First-principles data

Task: estimate the RPBE result for manganese diffusion along the (11-24)[1-100] symmetric tilt grain boundary in hexagonal close-packed ruthenium (remark: the same calculation in r2SCAN missed its lab check).
Answer: segregation energy relative to the most stable site in bulk Ru (negative = favourable) -0.20 eV